Formula & Space group & Functional & Largest atomic moment [μB] & Magnetisation [T] & Lead of parallel spins over the best other order [meV per magnetic atom] \\
\hline
monoclinic CoTiNb2O8 & C2, #5 & r²SCAN+U & 2.60 & 0.00 & -4 \\